Calculated properties

crystal & space group & case & theory & remark & result & experimental value \\
\hline
Ti5Ga3 & P63/mcm & - & r²SCAN+rVV10 & - & crystal elongation from the Wulff construction 1; Wulff shape flatness 1.13; proportion of the equilibrium particle surface occupied by the dominant facet type 37 %; mean surface energy of the equilibrium morphology 2.179 J/m^2; ΔE_f (5 nm particle) -0.220 eV per atom; degree of sphericity of the equilibrium crystal habit 0.98 & - \\
Fe3Co4Ge2 & P-3m1, #164 & (10-10) slab & DFT (r2SCAN) & - & specific surface energy 2.15 J/m^2 & - \\
TiTa8W2 & C2/m, #12 & - & DFT (r2SCAN) & 49% if the elements aren't told apart & proportion of the equilibrium particle surface occupied by the dominant facet type 19 % & - \\
Sc3Bi2Te & C2/m, #12 & (131) slab & r²SCAN+rVV10 & - & specific surface energy 0.59 J/m^2 & - \\
BaSn3S4 & Pm, #6 & (111) slab & r²SCAN+rVV10 & - & specific surface energy 0.46 J/m^2 & - \\
In24MoAs7Te24 & Cm, #8 & - & r²SCAN+rVV10 & - & compression modulus 33 GPa & - \\
dicobalt nitride & P4/mmm, #123 & - & DFT (r2SCAN) & - & D_calc 7.74 g cm⁻³; decomposition energy (negative if stable) 184 meV per atom; cohesive energy (E_coh) 4.57 eV per atom; DOS at the Fermi level 0.65 per eV per atom & Co2N (Pnnm): density 7.66 g/cm³ (X-ray density) \\
zircon (ZrSiO4) & - & - & DFT (r2SCAN) & - & crystal elongation from the Wulff construction 1.44; Wulff shape flatness 1; proportion of the equilibrium particle surface occupied by the dominant facet type 54 %; mean surface energy of the equilibrium morphology 1.31 J/m^2; ΔE_f (5 nm particle) -3.301 eV per atom; degree of sphericity of the equilibrium crystal habit 0.893 & - \\
Ti3InN & Pm-3m, #221 & (100) slab & RPBE & - & H adsorption energy (RPBE) -0.52 eV & - \\
Bi4O4Se3 & Amm2, #38 & - & hybrid DFT (HSE06) & - & theoretical band gap 1.27 eV & - \\
SrZr3N4 & I4/mmm, #139 & - & DFT (r2SCAN) & - & ΔE_f -1.55 eV per atom & - \\
rhodium triarsenide & Im-3, #204 & - & r²SCAN+rVV10 & - & shear elastic modulus 85 GPa; Young's modulus E 210 GPa & - \\
Hf4AlAs & I422, #97 & - & DFT (r2SCAN) & - & D_calc 11.64 g cm⁻³; decomposition energy (negative if stable) -36 meV per atom; cohesive energy (E_coh) 6.00 eV per atom; DOS at the Fermi level 0.33 per eV per atom & - \\
K2Cu2Te5 & Cmcm & - & DFT (r2SCAN) & - & shear elastic modulus 15 GPa; Young's modulus E 38 GPa & - \\
silver sulphide & Cmcm, #63 & - & the study of doping limits (r²SCAN, against HSE06's band edges) & - & p-type dopability limit above the valence band edge 0.25 eV & - \\
LiGd2RuO6 & P2_1/c, #14 & - & DFT (r2SCAN) & - & compression modulus 134 GPa & - \\
BaCaPrBiO6 & P-1, #2 & - & hybrid DFT (HSE06) & 4f levels left out & theoretical band gap 3.54 eV & - \\
Ho2Rh3Si5 & Ibam, #72 & - & DFT (r2SCAN) & 4f moments left out & magnetic moment per atom 0.00 μ_B/atom & - \\
CeB2C2 & P4/mbm, #127 & - & DFT-PBEsol & - & theoretical band gap 0.00 eV & - \\
Ga27As25N2 & P1, #1 & - & hybrid DFT (HSE06) & - & theoretical band gap 0.85 eV & - \\
Fe7Ni3 & P4/mmm, #123 & - & DFT (r2SCAN) & - & average formation energy E_f for a vacancy set 1.88 eV & - \\
ordered Hf2.5Zr0.5N2 & C2/m, #12 & - & DFT (r2SCAN) & - & magnetic moment per atom 0.00 μ_B/atom & - \\
Mo2Te3Se & P21/m & - & G0W0 with the Wannier-Mott model (from r²SCAN) & estimated for the indirect exciton, with the direct one at 1.13 eV, and with the binding by the Wannier-Mott model & theoretical G0W0+BSE optical gap 0.94 eV & - \\
LiRh & P-6m2 & - & r²SCAN+rVV10 & the magnetic order is undecided & largest atomic magnetic moment 0.36 μ_B; saturation magnetization 0.00 T; modulus of the electron spin polarization P(E_F) 0.00 %; energy of the lowest non-ferromagnetic order relative to the ferromagnetic state -3 meV per magnetic atom & - \\
TaNb5C6 & C2/m, #12 & - & RPBE & - & N adsorption energy (RPBE) -0.01 eV & - \\
MgIrB & P6_222, #180 & - & r²SCAN+rVV10 & - & ΔE_f -0.48 eV per atom & - \\
orthorhombic perovskite SRO & - & (010) slab & DFT (r2SCAN) & - & specific surface energy 1.34 J/m^2 & - \\
Ca11Cu4In9 & Cmmm, #65 & (120) slab & r²SCAN+rVV10 & - & work function Φ 3.21 eV & - \\
Ba3Sn2O7 & I4/mmm & - & DFT (r2SCAN) & - & compression modulus 125 GPa & - \\
BiSc3(BO3)4 & R32, #155 & (11-23) slab & DFT (r2SCAN) & - & specific surface energy 1.06 J/m^2 & - \\
Mn7Si3O14 & P2_1, #4 & neutral vacant O site (VO), O-rich conditions & DFT (r2SCAN) & - & formation energy E_f 3.17 eV & - \\
ThFeCo4 & P-6m2 & (10-10) surface & DFT (r2SCAN) & - & specific surface energy 1.83 J/m^2 & - \\